{"compound": "Co2 Nb1 Sb2 Sc1", "space_group": "R3m", "method": "PBEsol", "remark": "doubtful: it includes the strain energy of another functional's geometry", "ΔEf [eV per atom]": -0.7}
{"compound": "F6 Ge1 In1 Na1", "space_group": "F-43m", "method": "PET-MAD-S 1.6 (machine-learned potential)", "remark": "without LO-TO splitting", "top zone-centre optical mode [1/cm]": 600}
{"compound": "C1 Nb3 Ni3", "space_group": "Fd-3m", "method": "PBE", "mean atomic volume [Å3/atom]": 13}
{"compound": "zinc-blende MnN", "space_group": "F-43m", "system": "+1% equibiaxial strain in (110)", "method": "PET-OMat-S (machine-learned potential)", "min. optical phonon freq. at Γ (imag. as negative) [1/cm]": 546.1}